Computed values

When cubic ZrIrCuIn intermetallic (space group F-43m, No. 216) is calculated with r²SCAN, the elastic constant (C11) is 197 GPa, the elastic constant (C12) is 152 GPa and the elastic constant (C44) is 72.4 GPa.
We ran r²SCAN on tetragonal Y4Pd15In intermetallic (space group P4/mmm, No. 123) and found that its volume is 16.9 Å³/atom.
We ran r²SCAN on orthorhombic Y2Zn3Al intermetallic (space group Fmmm, No. 69) and found that its interband ε2 (3 eV) is 7.7 and its interband ε2 (5 eV) is 8.8.
When orthorhombic Mg2TaIr3 intermetallic (space group Cmmm, No. 65) is calculated with r²SCAN, the states at the Fermi level is 0.17 per eV per atom.
We ran r²SCAN on La2YPt4Ge3 (space group P-4m2) and found that its plasma frequency is 3.43 eV, its rms Fermi velocity is 3.80 ×10⁵ m/s, its resistivity times mean free path is 17.2 ×10⁻¹⁶ Ω m², its lowest plasma frequency is 3.15 eV, its highest plasma frequency is 3.56 eV and its resistivity times mean free path along best axis is 15.8 ×10⁻¹⁶ Ω m².
When triclinic CsKO3Si (space group P-1, No. 2) is calculated with r²SCAN, the energy above hull is 28 meV/atom, the cohesive energy is 4.94 eV/atom and the density is 3.66 g/cm³.
We ran r2SCAN+rVV10 on tetragonal cesium magnesium bismuth antimonide CsMg4BiSb2 (space group P4/mmm, No. 123) and found that its calculated band gap is 0.97 eV.
When tetragonal strontium manganese rhodium antimonide Sr2MnRh4Sb3 (space group P-4m2, No. 115) is calculated with r²SCAN, the electrons per atom (filled shells, Sb 5p) is 3.6 and the band centre from the Fermi level (filled shells, Sb 5p) is -3.74 eV.
We ran r2SCAN+rVV10 on NH4Ga(NH3)F4 (space group C2/m) and found that its mean Bader charge (Ga) is 2.13 e, its mean Bader charge (N) is -1.18 e, its mean Bader charge (H) is 0.48 e and its mean Bader charge (F) is -0.79 e.
We ran r²SCAN on LaPdCuAl2 (space group P4/nmm) and found that its states at the Fermi level is 0.67 per eV per atom.
We ran r²SCAN on cubic Rh7Bi intermetallic (space group Fm-3m, No. 225) and found that its absorption of a small sphere in water (400 to 700 nm) is 11 μm²/μm³ and its absorption of a small sphere in water (700 to 1350 nm) is 2.4 μm²/μm³.
When monoclinic OTe2Y2 (space group C2/m, No. 12) is calculated with r2SCAN+rVV10, the electron mass (along b) is 0.19 m_e, the electron mass (at 3° from c) is 0.29 m_e and the electron mass (at 3° from the normal to the bc plane) is 4.4 m_e.